Simulation summary

| Compound | System | Method | Remark | Result |
|---|---|---|---|---|
| adsorbate-free m-HfO₂(001) | etch step *HfCl2 + HCl(g) → *HfCl2-Cl + H (on 1 O), where Cl is shared with Hf (HCl splitting its H-Cl bond; once the site has reacted with 2 HCl), 1.06 nm^2 surface supercell | ωB97M-V//r²SCAN+rVV10 | not checked against measurements; the surface is metastable, as it has a lower form | reaction energy (from the separated reactants to the product) -1.14 eV |
| *Al(CH₂CHCH₂)I₂ → *AlI₂ + *CH₂CHCH₂ on the Al-terminated (101̄1) facet of Ni₂Al₃ | - | RPBE//rev-vdW-DF2 | this method puts whole depositions too far uphill | reaction energy (each species adsorbed separately) -0.32 eV |